formula	case	method	remark	ΔE_seg from a substitutional site in bulk NiSi (negative = attractive) [eV]
Ag_Ni at the (110) twin boundary of MnP-type NiSi	substituting on the most compressed Ni site, one solute atom per 0.68 nm²	r2SCAN	not checked against measurements	0.15
Cl substituting for Ni at the coincidence interface of Pnma NiSi(010) with Ta-terminated WC-type TaN(0001)	substituting on the most open Ni site, one solute atom per 1.42 nm², matched at 5:19 surface cells, rotated by 7.4°, TaN strained by 3.5% and -3%	r2SCAN	not checked against measurements; an idealized interface, with no sites tried inside the TaN	-3.18